Computed values

r²SCAN+rVV10 gives NdBi3 [I4/mmm] a shear elastic modulus of 11 GPa and an elastic modulus of 30 GPa.
r²SCAN+rVV10 predicts that PbCd2I6 [R-3] has a net spin moment of 0.00 μ_B/atom.
r2SCAN gives CrB-type GaSc a degree of elongation of the equilibrium particle shape of 1.08, a flatness of the crystal's equilibrium form of 1.181, a fractional area of the dominant set of symmetry-equivalent faces on the Wulff polyhedron of 51 %, an area-weighted mean surface energy from the Wulff construction of 1.20 J m⁻², an energy of formation of a 5 nm nanocrystal of -0.482 eV per atom and a Wulff crystal sphericity of 0.89.
r2SCAN predicts that HgZnS2 [R3m] has an average volume per atom of 22.6 Å^3/atom.
r2SCAN gives an Al2MgGe2(20-21) slab [P-3m1] an E_surf of 0.77 J m⁻².
r2SCAN gives the (112) surface of Er5Sc2Pd2Sn2 [Imm2] an E_surf of 1.08 J m⁻².
r²SCAN+rVV10 gives Au7Pd [Fm-3m] a net spin moment of 0.00 μ_B/atom.
r²SCAN+U+rVV10 gives WMn3O6 [R3] a density of 6.48 g/cc and an energy relative to competing phases of 11 meV/atom.